Calculated properties

KAlS2 [P-4m2]
functional: GAM
cell volume per atom: 26.4 A^3/atom

Y2Co4SiGeAs2 [Amm2]
functional: PET-OMat-S (machine-learned potential)
cell volume per atom: 15.5 A^3/atom

La2CdCu [Amm2]
functional: r²SCAN+D3(BJ)-ATM+SOC
cell volume per atom: 27.2 A^3/atom

Ba4SSe3 [P4/mmm]
functional: HSE06
cell volume per atom: 35.6 A^3/atom

PtCu3 [R-3m]
functional: PET-OMat-S (machine-learned potential)
cell volume per atom: 13.0 A^3/atom

InGaSe2 [P3m1], at 1.5 GPa
functional: r²SCAN+D3(BJ)
cell volume per atom: 25.7 A^3/atom

In2Ga2PSb3 [Cm], at 4.5 GPa
functional: SevenNet-l3i5 (machine-learned potential)
cell volume per atom: 27.8 A^3/atom

Mo2NiRh [Cmmm]
functional: LDA
cell volume per atom: 13.3 A^3/atom

V7Cr [I4/mmm], +3% biaxial strain in the (001) plane
functional: HSE06
cell volume per atom: 12.9 A^3/atom

Ca3AgSn2 [P4/mmm]
functional: r2SCAN
cell volume per atom: 27.0 A^3/atom

Ag2ZnSnTe4 [I-4], +2.25% biaxial strain in the (001) plane
functional: LDA
cell volume per atom: 31.0 A^3/atom

Rb2KAu3Bi2 [R-3m], at 2 GPa
functional: PBEsol
cell volume per atom: 29.6 A^3/atom